Computed values

GGA-PBEsol gives interfacial diffusion of Pd at the Rh(111)/α-quartz SiO2(0001) coincidence interface with O termination (13:4 coincidence cell, rotation angle 13.9°, SiO2 strained by -1.5% and -1.5%) (remark: the same calculation in r2SCAN missed its lab check; an idealized interface) an E(substitutional Pd) − E(most stable Pd state there) of 0.00 eV, a ΔE(Pd_Rh–V_Rh) vs. the lowest-energy Pd configuration there of 0.37 eV and a relative energy of the Pd interstitial or interstitialcy, referenced to the most stable Pd state there of 1.11 eV.